BaMgPCl (P4/nmm), on the lattice of BaMgAsCl by GGA-PBE -> calculated energy band gap 0.00 eV